Simulation summary

r2SCAN+rVV10 predicts that the etch step (*O)3Si(OH) + FNO(g) → (*O)3SiF + OH(NO)(g) (FNO replacing OH) on hydroxylated (101) surface of α-cristobalite SiO2 with 4.9 single silanol groups nm⁻² (surface area of 1.63 nm² per cell) has a zero-point vibrational energy correction to the barrier from the adsorbed state of 0.01 eV, a ZPE correction to the transition-state energy (vs. separated reactants) of 0.05 eV, a zero-point correction to the adsorption energy before reaction of 0.04 eV and a difference in zero-point vibrational energy between the separated products and the separated reactants of 0.03 eV.

r2SCAN+rVV10 gives the etch step F2(g) → F (on a further Si) + F (on its neighbour Ge and a further Si), with the surface's Ge-Si parted (the first reaction of F2 near the Ge-Ge back bond of (*Ge)2GeF2; once the site has reacted with 1 F2) on Si0.5Ge0.5(100)-(2×1) with one F per dimer atom (surface area of 1.22 nm² per cell) (remark: one random arrangement of the alloy; the saddle may be that of another motion) a zero-point vibrational energy correction to the barrier from the adsorbed state of -0.01 eV and a ZPE correction to the transition-state energy (vs. separated reactants) of 0.01 eV.

r2SCAN+rVV10 gives the etch step (*Si)3SiF + HF(g) + H2O(g) → (*Si)2SiF2 + *SiH + H2O(g) (HF breaking the Si-Si back bond, with H2O as the proton's relay) on Si(111), with one H on each top Si atom (1.15 nm² cell) (remark: other bonds change too) a zero-point vibrational energy correction to the barrier from the adsorbed state of -0.13 eV, a ZPE correction to the transition-state energy (vs. separated reactants) of 0.03 eV and a difference in zero-point vibrational energy between the separated products and the separated reactants of 0.03 eV.

r2SCAN+rVV10 predicts that the reaction SiH3(g) + H* → SiH4(g) (abstraction by a radical) at a surface C atom on (000-1) face of 4H-SiC terminated by hydrogen (in-plane supercell area of 0.98 nm²) has a ΔE_ZPE for the forward barrier from the adsorbed state of -0.12 eV, a ZPE correction to the TS energy (relative to separated reactants) of -0.11 eV, a zero-point energy correction to the adsorption energy before reaction of 0.02 eV and a vibrational zero-point energy of the separated products relative to the separated reactants of -0.02 eV.